DFT results

[r2SCAN+rVV10] (001) Ba2 Bi1 In1 Se5 surface [Cmc2_1]: E_surf = 0.72 J/m^2
[r2SCAN] (101) Be7 Cd8 Mg1 P32 Sn16 surface [P-4]: E_surf = 0.82 J/m^2
[r2SCAN+rVV10] (101) Ag1 Cd1 Cu1 Si1 Te4 surface [I-4]: E_surf = 0.49 J/m^2
[r2SCAN] (001) monoclinic Cu6Sn5 surface: E_surf = 0.86 J/m^2
[r2SCAN] (212) N2 W1 Y1 surface [Pnma]: E_surf = 1.95 J/m^2
[r2SCAN] (113) Mn3 Pt12 Ta1 surface [P4/mmm]: E_surf = 2.00 J/m^2
[r2SCAN] AuCdSb [F-43m], (110) surface: E_surf = 0.55 J/m^2
[r2SCAN] AgCuZnGeTe4 [I-4], (112) surface (remark: may be polar): E_surf = 0.40 J/m^2
[r2SCAN+rVV10] (11-1) Au2 Hg1 S1 Se3 Sn1 surface [Cm]: E_surf = 0.34 J/m^2
[r2SCAN] Y5Re2O12 [C2/m], (001) surface: E_surf = 1.19 J/m^2
[r2SCAN+rVV10] (211) Ge1 K2 Te4 Zn1 surface [I-42m]: E_surf = 0.39 J/m^2
[r2SCAN] ZrPt8 [I4/mmm], (110) surface: E_surf = 1.88 J/m^2
[r2SCAN+rVV10] (010) Cd1 Hg2 Se1 Te2 surface [Cmc2_1]: E_surf = 0.28 J/m^2
[r2SCAN+rVV10] (11-1) Hg1 N3 surface [P2_1/c]: E_surf = 0.24 J/m^2
[r2SCAN] (111) N3 Ta1 Zr1 surface [Ibca]: E_surf = 1.26 J/m^2
[r2SCAN] (100) Mg2 O5 S1 surface [C2/m]: E_surf = 0.53 J/m^2
[r2SCAN+rVV10] (100) Ir2 O7 Sr3 surface [P2/c]: E_surf = 0.80 J/m^2
[r2SCAN] (0001) N2 O3 Zr8 surface [R-3m]: E_surf = 1.64 J/m^2
[r2SCAN+rVV10] (110) Rb2 S3 Si1 surface [C2/m] (remark: perhaps lowered by a distortion): E_surf = 0.28 J/m^2
[r2SCAN] (120) SmAlO3 perovskite surface: E_surf = 1.76 J/m^2
[r2SCAN] (211) Gd1 Ni7 O12 surface [Im-3]: E_surf = 1.52 J/m^2
[r2SCAN] (0001) N1 Re2 surface [P6_3/mmc]: E_surf = 1.18 J/m^2
[PBEsol] (010) Ga1 Ti1 V2 surface [Cmcm]: E_surf = 1.65 J/m^2
[r2SCAN+rVV10] (201) P4 Sc3 Y1 surface [Cmmm]: E_surf = 0.97 J/m^2
[r2SCAN] TaMn3 [Fm-3m], (210) surface: E_surf = 2.10 J/m^2
[r2SCAN] (211) Au1 Ce1 Rh2 surface [P4/mmm]: E_surf = 1.49 J/m^2
[r2SCAN] Ca2LaGe4 [Immm], (112) surface: E_surf = 0.62 J/m^2
[r2SCAN] (20-1) Ge1 Sc5 Se5 surface [C2/m]: E_surf = 0.61 J/m^2
[r2SCAN] Mg7Ag2 [P-3m1], (11-20) surface: E_surf = 0.72 J/m^2
[r2SCAN+rVV10] (001) ordered Hg0.75Zn0.25Te surface [I-42m]: E_surf = 0.26 J/m^2
[r2SCAN] (20-21) Fe6 Sn6 Tm1 surface [P6/mmm]: E_surf = 1.13 J/m^2
[r2SCAN] Co3O4 [Fd-3m], (210) surface: E_surf = 2.36 J/m^2